{"compound": "hexagonal Mg₂Ir₁₂Si₇", "space_group": "P6̄", "method": "DFT-r2SCAN", "bulk resistivity times mean free path along the axis where the product is largest [×10⁻¹⁶ Ω m²]": 159}